Computed values

* C5H12BrNO [P21/m]: r2SCAN+rVV10 nearest neighbours (H–N) 1.05 Å, nearest neighbours (C–H) 1.09 Å, nearest neighbours (C–O) 1.42 Å, nearest neighbours (H–Br) 2.14 Å
* La2Mn3IrSi4 [P-4m2]: DFT-r2SCAN log moment slope with log volume 0.70, hydrostatic bulk modulus 102 GPa
* ZnMnP$_2$O$_7$ [P2$_1$/c]: r2SCAN+U electron density of states mass 0.48 m_e, effective density of conduction states at 300 K 8.5e+18 per cm³, distance to the next conduction band of its spin 1.22 eV, hole mass 8.6 m_e, hole density of states mass 5.7 m_e, effective density of valence states at 300 K 3.4e+20 per cm³
* Sc4OsCl4 [C2/c]: r2SCAN shifted to the HSE06 gap refractive index at 589 nm (along b) 3.49, refractive index at 589 nm (at 11° from a) 3.67, refractive index at 589 nm (at 11° from c) 4.38
* La$_2$Ru$_2$Cu [C2/c]: DFT-r2SCAN states at the Fermi level per eV per atom of its element (La 5d) 0.45, states at the Fermi level per eV per atom of its element (La 4f) 0.053, states at the Fermi level per eV per atom of its element (Ru 4d) 0.68, states at the Fermi level per eV per atom of its element (Cu 3d) 0.098
* RaLa$_2$Mn$_2$O$_7$ [I4/mmm]: r2SCAN+U net magnetic moment 0.7 μB/atom
* Nb8Mo [I4/mmm]: DFT-r2SCAN colour CIELAB (L*) 80, colour CIELAB (a*) 1, colour CIELAB (b*) -2, colour CIELAB (C*) 2
* RbYZnBr$_6$ [P312]: r2SCAN+rVV10 electrons per atom (filled shells, Rb 4p) 6.0, band centre from the valence band top (filled shells, Rb 4p) -8.90 eV, electrons per atom (filled shells, Y 4d) 1.6, electrons per atom (filled shells, Zn 3d) 10, band centre from the valence band top (filled shells, Zn 3d) -5.21 eV, electrons per atom (filled shells, Br 4p) 5.5
* Ba$_2$CuZnFe$_2$F$_{14}$ [C2/c]: r2SCAN+U mean Bader basin volume (Ba) 22.9 Å³, mean Bader basin volume (Cu) 9.0 Å³, mean Bader basin volume (Zn) 9.2 Å³, mean Bader basin volume (Fe) 7.2 Å³, mean Bader basin volume (F) 13.2 Å³
* C$_{14}$H$_{12}$N$_2$NiO$_2$ [P2$_1$/c]: r2SCAN+rVV10 shifted to the HSE06 gap onset of direct absorption at 1 per μm 3.00 eV, theoretical onset above band gap 0.03 eV, onset of direct absorption at 10 per μm 3.27 eV, direct absorption at 589 nm 0.00 per μm, efficiency of an ideal solar cell 0.5 μm thick by direct absorption 4.1 %
* Mg$_7$Ga$_2$Al$_2$ [P$\bar{1}$]: DFT-r2SCAN nearest neighbours (Ga–Ga) 2.56 Å, nearest neighbours (Al–Al) 2.66 Å, nearest neighbours (Mg–Ga) 2.76 Å
* Zn4Be3Si3O12S [P-43n]: DFT-r2SCAN volume 12 Å³/atom